Simulation summary

1. TaCoBaO5 (space group C2/c), (010) slab, 9.5 Å thick film: HSE03 calculated VBM–CBM gap 2.31 eV
2. Ru4Co4Au (space group I4/mmm): PBEsol+DMFT largest local d moment surviving at long times in the paramagnet 0.429 μ_B, maximum instantaneous local moment of a d shell 1.570 μ_B, quasiparticle mass enhancement 1/Z 1.574
3. Au4Si (space group I-42m): DFT (PBEsol) average DOS within approximately ±0.2 eV of the Fermi level 0.124 states/eV per atom
4. Al8P7As (space group Amm2), neutral As interstitial, 32-atom cell: DFT (r2SCAN) displacement d_max of the most displaced host atom 0.664 Å
5. Cs3KS2 (space group P-4m2), Rb substituting for Cs (site 2 of 3), 1 in 12: DFT (PBEsol) substitution energy 0.08 eV
6. TaHf3SiGe (space group Aem2): HISS calculated VBM–CBM gap 0.00 eV
7. Al2Ga2HgMgS6Se2 (space group P1): DFT (PBEsol) formation energy from the elements -0.84 eV/atom
8. Mg2HfPb (space group P4/mmm): DFT-LDA average DOS within approximately ±0.4 eV of the Fermi level 0.510 states/eV per atom
9. Al5Ag3 (space group P2/m), neutral Al self-interstitial, supercell of 32 atoms: DFT (r2SCAN) displacement d_max of the most displaced host atom 0.759 Å
10. Ru5TiSi4 (space group P4/mmm), substitutional As on the Si site (site 2 of 2), 1/16 substitution: DFT (PBEsol) substitution energy 1.51 eV
11. GaAlBAs3 (space group Cm), neutral B interstitial, 36-atom cell: TASK (remark: doubtful) net spin magnetisation per cell 0.018 μ_B, maximum spin magnetic moment on a single atom 0.013 μ_B
12. MnFeVGeN (space group Fmmm): DFT (PBEsol) (remark: doubtful) net magnetic moment μ 0.08 Bohr magnetons per atom